Calculated properties

r²SCAN predicts that the (11-20) face of VMo2CrN4 (P-6m2, hexagonal) (4.1-Å-thick slab) has a surface energy σ of 2.76 J/m2.